Calculated properties

With r2SCAN+rVV10, we obtain for the reaction N-H* + N-Hf(NH2)3* → (N)2Hf(NH2)2* + NH3 (condensation; following N-H* + HfCl4 → N-HfCl3* + HCl and then N-HfCl3* + NH3 → N-HfCl2(NH2)* + HCl and then N-HfCl2(NH2)* + NH3 → N-HfCl(NH2)2* + HCl and then N-HfCl(NH2)2* + NH3 → N-Hf(NH2)3* + HCl; the grafted Hf is bonded to one N and two NH2 of the surface) on β-Si3N4(0001) surface with 6.0 NH2/nm² and 6.0 NH/nm² (surface supercell of 1.50 nm²) a TS distance between the H and N atoms that become bonded of 1.33 Å, a d(N–H) at the TS (bond cleaved) of 1.26 Å, a d(Hf–N) at the TS (bond cleaved) of 2.26 Å and a lower limit of the transition-state imaginary frequency of 1086 cm⁻¹.
With r2SCAN+rVV10, we obtain for the reaction Ru(EtCp)(dmpd) → C14H19Ru* + H* (by C-H scission, with the H going to the surface's N; Ru(EtCp)(dmpd) = (2,4-dimethylpentadienyl)(ethylcyclopentadienyl)ruthenium) on clean TiN(100) surface (supercell area of 1.16 nm²) a H–N separation at the saddle point for the bond that forms of 1.29 Å, a dTS(C–H) of the bond cleaved in the reaction of 1.45 Å and a lower limit of the transition-state imaginary frequency of 1256 cm⁻¹.